F2Mg2O (space group P-3m1); r²SCAN; atomic volume: 10.6 A^3/atom
CdNTi3 (space group Pm-3m); GGA-PBEsol; net magnetization: 0.00 μB per atom
NaLaS2 (space group I41/amd); r²SCAN; net magnetization: 0.00 μB per atom
BaRh2Si2 (space group I4/mmm); GGA-PBEsol; D_calc: 6.73 g/cc; density of states at the Fermi level: 0.26 per eV per atom
LiWO3(OH) (space group P-1); an optimally tuned hybrid (PBE-based, with a spin-orbit correction); offset of the lowest direct gap above the band gap, calculated with the optimally tuned hybrid: 0.63 eV
Hf2N3Sr (space group P-3m1); GGA-PBEsol; formation energy from the elements: -1.66 eV per atom
HgPd2 (space group Cmmm); r²SCAN+rVV10; D_calc: 14.02 g/cc; cohesive energy per atom: 3.42 eV per atom; density of states at the Fermi level: 0.37 per eV per atom
N3VZn2 (space group Cmc21); r²SCAN; electron DOS mass: 0.85 m_0; smallest principal value of the conduction-band effective mass tensor: 0.69 m_0; maximum directional electron effective mass: 1.08 m_0; splitting between the lowest and next conduction bands at the conduction band minimum: 0.61 eV; DOS effective mass m_d* for holes: 2.13 m_0; smallest principal effective mass of holes: 0.69 m_0
ZrBr4 (space group Cmmm); HSE; calculated bandgap: 2.26 eV
ClHN2Sr4 (space group R-3m); r²SCAN+rVV10; D_calc: 4.09 g/cc; energy above the convex hull of competing phases: 2 meV/atom; cohesive energy per atom: 3.91 eV per atom
BeK4Sb2 (space group R-3m); r²SCAN+rVV10; formation energy from the elements: -0.48 eV per atom
CSnZr2 MAX phase; r²SCAN; solar absorption efficiency of a flat surface: 47 %; −ε_1/ε_2 at 450 nm: 0.00; reflectivity R(λ = 450 nm): 50 %; reflectance difference between polarizations at 450 nm: 2 points
BePt4Zn2 (space group P4/mmm); r²SCAN; D_calc: 15.59 g/cc; energy above the convex hull of competing phases: 73 meV/atom; cohesive energy per atom: 4.75 eV per atom; density of states at the Fermi level: 0.27 per eV per atom
AlH4Na (space group I41/a); HSE06, of the electrons alone, at long wavelengths; birefringence δ: 0.036; refractive index: 1.737
GaLiSn (space group P-6m2); r²SCAN with spin-orbit coupling; signed inversion gap at the r2SCAN level (positive if normal, negative if inverted): -0.29 eV
CaPdSi (space group P21/c); r²SCAN+rVV10; formation energy from the elements: -0.81 eV per atom
TlCrSnS4 (space group P2/m); r²SCAN+rVV10, averaged at 300 K; mean hole effective mass m_h*: 0.53 m_0
SrP2 (space group P21/c); r²SCAN; formation energy from the elements: -0.95 eV per atom
N3WY (space group R3c); r²SCAN; net magnetization: 0.00 μB per atom
BBrN2Sr2 (space group R-3m); optB86b-vdW; formation energy from the elements: -1.53 eV per atom
PRbZn (space group P63/mmc); HSE; calculated bandgap: 1.50 eV
AgTcTi2 (space group P4/mmm); anisotropic Eliashberg theory in PBEsol; anisotropic Eliashberg T_c: 2.1 K
Cs2MgGeBr6 (space group P63mc); at 0 K, r²SCAN+rVV10; maximum r_ij^S: 10.59 pm/V; largest product of refractive index cubed and clamped Pockels coefficient: 72.4 pm/V; n³r^S/ε in the optimum orientation (ε ∥ applied field): 4.96 pm/V
BrPSe (space group P21/c); r²SCAN+D4; atomic volume: 28.5 A^3/atom